First-principles data

We ran r²SCAN on BaLaZnNbO6 (P1) (remark: signs depend on the cell's orientation) and found that its piezoelectric strain coefficient (d21) is -4.2 pC/N, its piezoelectric strain coefficient (d22) is 9.4 pC/N, its piezoelectric strain coefficient (d23) is 0.1 pC/N, its piezoelectric strain coefficient (d24) is -9.2 pC/N, its piezoelectric strain coefficient (d25) is -1.3 pC/N and its piezoelectric strain coefficient (d26) is -2.5 pC/N.
We ran r²SCAN on MgPtO3 (R3c) (remark: signs depend on the cell's orientation) and found that its piezoelectric strain coefficient (d15) is -1.9 pC/N, its piezoelectric strain coefficient (d22) is -1.2 pC/N, its piezoelectric strain coefficient (d31) is -1.7 pC/N and its piezoelectric strain coefficient (d33) is 2.8 pC/N.
When FeSc2TiO6 (P1) is calculated with r2SCAN+U and HSE06 (remark: signs depend on the cell's orientation), the piezoelectric strain coefficient (d31) is -1.4 pC/N, the piezoelectric strain coefficient (d32) is -0.3 pC/N, the piezoelectric strain coefficient (d33) is -3.6 pC/N, the piezoelectric strain coefficient (d34) is -0.4 pC/N, the piezoelectric strain coefficient (d35) is -3.9 pC/N and the piezoelectric strain coefficient (d36) is 1.9 pC/N.
We ran r²SCAN on BeSnAsP (I2_12_12_1) (remark: signs depend on the cell's orientation) and found that its piezoelectric strain coefficient (d14) is 1.2 pC/N, its piezoelectric strain coefficient (d25) is 1.0 pC/N and its piezoelectric strain coefficient (d36) is 0.8 pC/N.
When BaAl2GeS6 (P1) is calculated with r²SCAN (remark: signs depend on the cell's orientation), the piezoelectric strain coefficient (d11) is 1.0 pC/N, the piezoelectric strain coefficient (d12) is -1.1 pC/N, the piezoelectric strain coefficient (d13) is -2.6 pC/N, the piezoelectric strain coefficient (d14) is 5.0 pC/N, the piezoelectric strain coefficient (d15) is 27.3 pC/N and the piezoelectric strain coefficient (d16) is -9.7 pC/N.
When stannite-type CuZn2InSe4 is calculated with r²SCAN (remark: signs depend on the cell's orientation), the piezoelectric strain coefficient (d14) is 0.9 pC/N and the piezoelectric strain coefficient (d36) is 2.4 pC/N.
When Mg3Te2Se (Cc) is calculated with r2SCAN+rVV10 and r2SCAN (remark: signs depend on the cell's orientation), the piezoelectric strain coefficient (d31) is 2.4 pC/N, the piezoelectric strain coefficient (d32) is 2.5 pC/N, the piezoelectric strain coefficient (d33) is -4.9 pC/N and the piezoelectric strain coefficient (d35) is -0.1 pC/N.
We ran r²SCAN on Ag2CuAsO4 (P1) (remark: signs depend on the cell's orientation) and found that its piezoelectric strain coefficient (d11) is 2.5 pC/N, its piezoelectric strain coefficient (d12) is -2.9 pC/N, its piezoelectric strain coefficient (d13) is -1.9 pC/N, its piezoelectric strain coefficient (d14) is 16.9 pC/N, its piezoelectric strain coefficient (d15) is -5.9 pC/N and its piezoelectric strain coefficient (d16) is -5.6 pC/N.
We ran r²SCAN on Bi4V2O11 (Cm) (remark: signs depend on the cell's orientation) and found that its piezoelectric strain coefficient (d31) is 4.6 pC/N, its piezoelectric strain coefficient (d32) is -4.3 pC/N, its piezoelectric strain coefficient (d33) is 34.6 pC/N and its piezoelectric strain coefficient (d35) is -38.5 pC/N.
When Ag2MgSiSe4 (I-42m) is calculated with r2SCAN+rVV10 and r2SCAN (remark: signs depend on the cell's orientation), the piezoelectric strain coefficient (d14) is -13.6 pC/N and the piezoelectric strain coefficient (d36) is -14.1 pC/N.
When MgZnO2 (P3m1) is calculated with r²SCAN (remark: signs depend on the cell's orientation), the piezoelectric strain coefficient (d15) is -52.0 pC/N, the piezoelectric strain coefficient (d22) is 24.0 pC/N, the piezoelectric strain coefficient (d31) is -4.1 pC/N and the piezoelectric strain coefficient (d33) is 2.4 pC/N.
When MnV(P2O7)2 (P1) is calculated with r2SCAN+U and HSE06 (remark: signs depend on the cell's orientation), the piezoelectric strain coefficient (d31) is -1.3 pC/N, the piezoelectric strain coefficient (d32) is -0.4 pC/N, the piezoelectric strain coefficient (d33) is -0.1 pC/N, the piezoelectric strain coefficient (d34) is -0.5 pC/N, the piezoelectric strain coefficient (d35) is 1.8 pC/N and the piezoelectric strain coefficient (d36) is 0.5 pC/N.
When SrWN3 (P1) is calculated with r²SCAN (remark: signs depend on the cell's orientation), the piezoelectric strain coefficient (d21) is 2.3 pC/N, the piezoelectric strain coefficient (d22) is -8.9 pC/N, the piezoelectric strain coefficient (d23) is 0.5 pC/N, the piezoelectric strain coefficient (d24) is 7.7 pC/N, the piezoelectric strain coefficient (d25) is 1.1 pC/N and the piezoelectric strain coefficient (d26) is 5.3 pC/N.
When MgCdZn2S4 (I-42m) is calculated with r²SCAN (remark: signs depend on the cell's orientation), the piezoelectric strain coefficient (d14) is 7.4 pC/N and the piezoelectric strain coefficient (d36) is 4.7 pC/N.
We ran r2SCAN and PBEsol+U on CrPTe (P2_13) (remark: signs depend on the cell's orientation) and found that its piezoelectric strain coefficient (d14) is 0.6 pC/N.
We ran r2SCAN+rVV10 and r2SCAN on SrAg2SnSe4 (I222) (remark: signs depend on the cell's orientation) and found that its piezoelectric strain coefficient (d14) is 2.6 pC/N, its piezoelectric strain coefficient (d25) is -0.7 pC/N and its piezoelectric strain coefficient (d36) is -9.8 pC/N.
We ran r²SCAN on TiFeRuGe (F-43m) (remark: signs depend on the cell's orientation) and found that its piezoelectric strain coefficient (d14) is 0.8 pC/N.
We ran r2SCAN+rVV10 and r2SCAN on Sn2P2Se6 (Pc) (remark: signs depend on the cell's orientation) and found that its piezoelectric strain coefficient (d31) is -2.1 pC/N, its piezoelectric strain coefficient (d32) is -6.4 pC/N, its piezoelectric strain coefficient (d33) is 51.5 pC/N and its piezoelectric strain coefficient (d35) is -14.4 pC/N.
When In2S3 (P6_1) is calculated with r2SCAN+rVV10 and r2SCAN (remark: signs depend on the cell's orientation), the piezoelectric strain coefficient (d14) is -1.4 pC/N, the piezoelectric strain coefficient (d15) is -2.3 pC/N, the piezoelectric strain coefficient (d31) is -2.1 pC/N and the piezoelectric strain coefficient (d33) is 10.3 pC/N.
When Al2BiAs (I-42d) is calculated with r2SCAN+rVV10 and r2SCAN (remark: signs depend on the cell's orientation), the piezoelectric strain coefficient (d14) is 3.1 pC/N and the piezoelectric strain coefficient (d36) is 3.5 pC/N.
When LaMo3(BO3)4 (R32) is calculated with r2SCAN+U and HSE06 (remark: signs depend on the cell's orientation), the piezoelectric strain coefficient (d11) is 11.7 pC/N and the piezoelectric strain coefficient (d14) is -28.3 pC/N.
We ran r²SCAN on Bi10Mo3O24 (C2) (remark: signs depend on the cell's orientation) and found that its piezoelectric strain coefficient (d14) is -8.6 pC/N, its piezoelectric strain coefficient (d16) is 2.3 pC/N, its piezoelectric strain coefficient (d21) is -1.0 pC/N, its piezoelectric strain coefficient (d22) is -3.9 pC/N, its piezoelectric strain coefficient (d23) is 1.3 pC/N and its piezoelectric strain coefficient (d25) is 5.3 pC/N.
We ran r²SCAN on Cu2CdGeTeS3 (Cm) (remark: signs depend on the cell's orientation) and found that its piezoelectric strain coefficient (d11) is 0.7 pC/N, its piezoelectric strain coefficient (d12) is 0.3 pC/N, its piezoelectric strain coefficient (d13) is -1.5 pC/N, its piezoelectric strain coefficient (d15) is 5.4 pC/N, its piezoelectric strain coefficient (d24) is -3.6 pC/N and its piezoelectric strain coefficient (d26) is -2.0 pC/N.
We ran r2SCAN+rVV10 and r2SCAN on Cu2CrS4 (P-42m) (remark: signs depend on the cell's orientation) and found that its piezoelectric strain coefficient (d14) is 8.7 pC/N and its piezoelectric strain coefficient (d36) is 7.2 pC/N.
When Y2WO6 (P2_12_12_1) is calculated with r²SCAN (remark: signs depend on the cell's orientation), the piezoelectric strain coefficient (d14) is 2.8 pC/N, the piezoelectric strain coefficient (d25) is 10.7 pC/N and the piezoelectric strain coefficient (d36) is -1.5 pC/N.
We ran r²SCAN on KAg2PS4 (I-42m) (remark: signs depend on the cell's orientation) and found that its piezoelectric strain coefficient (d14) is -4.1 pC/N and its piezoelectric strain coefficient (d36) is -4.8 pC/N.
When Bi4Ti3O12 (Cc) is calculated with r²SCAN (remark: signs depend on the cell's orientation), the piezoelectric strain coefficient (d11) is -31.0 pC/N, the piezoelectric strain coefficient (d12) is 8.9 pC/N, the piezoelectric strain coefficient (d13) is 7.5 pC/N, the piezoelectric strain coefficient (d15) is 5.3 pC/N, the piezoelectric strain coefficient (d24) is 172 pC/N and the piezoelectric strain coefficient (d26) is -45.0 pC/N.
We ran r²SCAN on ErPtSb (F-43m) (remark: signs depend on the cell's orientation) and found that its piezoelectric strain coefficient (d14) is 6.1 pC/N.
When cubic YOF (F-43m) is calculated with r²SCAN (remark: signs depend on the cell's orientation), the piezoelectric strain coefficient (d14) is -14.7 pC/N.
When Zn2WMoN4 (P-6m2) is calculated with r²SCAN (remark: signs depend on the cell's orientation), the piezoelectric strain coefficient (d22) is 0.9 pC/N.
We ran r²SCAN on AgMgAsO4 (I-4) (remark: signs depend on the cell's orientation) and found that its piezoelectric strain coefficient (d14) is -10.4 pC/N, its piezoelectric strain coefficient (d15) is -2.3 pC/N, its piezoelectric strain coefficient (d31) is 0.4 pC/N and its piezoelectric strain coefficient (d36) is -15.8 pC/N.
When Ga2S3 (Cm) is calculated with r2SCAN+rVV10 and r2SCAN (remark: signs depend on the cell's orientation), the piezoelectric strain coefficient (d31) is -0.8 pC/N, the piezoelectric strain coefficient (d32) is -0.2 pC/N, the piezoelectric strain coefficient (d33) is -1.4 pC/N and the piezoelectric strain coefficient (d35) is -14.8 pC/N.